Simulation summary

With r2SCAN+rVV10, we obtain for the reaction Si-O + HCl → Si-Cl + H-O of one molecule with one Si-O bond in amorphous SiOₓ with x = 1.75 (modelled as Si40O70) (at one 1.62 Å bond picked as typical, with the attacked Si bonded to 4 O, and the leaving O to 2 Si at an angle of 127° to the bond) (remark: the glass is a bond-switching model) a ZPE(pre-reaction complex) − ZPE(free molecule) − ZPE(empty glass) of 0.04 eV and a ΔZPE of reaction (vs. free molecule + bare glass) of 0.12 eV.

With BEEF-vdW on rev-vdW-DF2 geometries, we obtain for an ordered monolayer of the silanetriol C12H25F3O3Si (O-H* + R-Si(OH)3 → O-Si(OH)2R* + H2O, R = 12,12,12-trifluorododecyl) on OH/NH-terminated β-Si3N4(0001) (6.0 and 6.0 nm⁻², respectively) (surface density 2 molecules per nm², 1 in each cell) (remark: this kind of calculation missed its lab check; such changes were mostly too negative; the silanes aren't cross-linked) a coating-induced vacuum level shift without band bending of -0.27 eV.

Calculations on the Mo_i defect in rhombohedral BaO3Ti with r2SCAN (remark: the guest may have taken a host atom's site) yield a closest molybdenum–oxygen distance, charge state +6 of 1.81 Å, a closest molybdenum–oxygen distance, charge state +5 of 1.82 Å, a closest molybdenum–oxygen distance, charge state +4 of 1.87 Å and a closest molybdenum–oxygen distance, charge state +3 of 1.92 Å.

Calculations on O at a vacancy of Pt near Pt on Al's site in cubic Pt-Al compound PtAl2 [Fm-3m] with r2SCAN + defect scattering theory (remark: not checked against measurements) yield a specific residual resistivity (dilute limit) of 17.3 μΩ cm per at.%.

With ωB97M-V//ωB97X-D3(BJ), we obtain for TaH(CH3O)4 + H2 → TaH2(CH3O)3 + CH3OH (gas-phase protonolysis) (remark: this method missed its lab check on transition metals' reaction enthalpies) a reaction enthalpy ΔH_r (298 K) of 140.0 kJ mol⁻¹, a reaction Gibbs energy Δ_rG at 100 °C and 1 bar of 119.5 kJ mol⁻¹, a reaction Gibbs energy Δ_rG at 200 °C and 1 bar of 113.8 kJ mol⁻¹, a reaction Gibbs energy Δ_rG at 300 °C and 1 bar of 108.4 kJ mol⁻¹ and a reaction Gibbs energy Δ_rG at 400 °C and 1 bar of 103.1 kJ mol⁻¹.

With rev-vdW-DF2, we obtain for the reaction CH3C(C)NCCH2* → CH3CC* + CH2CN* on Al/Cu-terminated η2-CuAl(001) (axes b < c < a) a C-N separation at the saddle point for the dissociating bond of 3.02 Å, a magnitude of the imaginary frequency at the transition state in the rigid-slab approximation of 129 1/cm, a net atomic Bader charges summed over the adsorbate in the transition state of -3.08 e and a ΔZPE‡ (forward) of -0.12 eV.

With r2SCAN, we obtain for wz-GaN with a cation-site Cr concentration of 25% (no applied stress, one SQS realization with cell contents Ga36Cr12N48) (remark: not checked against measurements) a unit-cell dimension a of 3.199 Å and a unit-cell dimension along the c axis of 5.167 Å.

Calculations on the Zn_Ga–Si_As complex in GaAs (gallium arsenide) (charge -1, spin 1/2, about C3v symmetry, nucleus: As with 4 Ga at 2.45 to 2.48 Å, 3.95 Å from the atom with the most spin, mean of 3 alike) with HSE06 (remark: rough, as it's sensitive to the k-mesh) yield a ⁷⁵As nuclear quadrupole coupling constant of -6.87 MHz and a quadrupolar asymmetry parameter η_Q of 0.88.